First-principles data

DFT (r2SCAN) predicts that ordered Mo0.5W0.5Pt2 in Pmmm (1/1 superlattice) has a mean Mo–neighbor distance (12 nearest neighbors) of 2.776 angstrom.
PET-OMAD-S (machine-learned potential) gives Ba6S5 in C2/m a volume per atom of 34 Å^3/atom.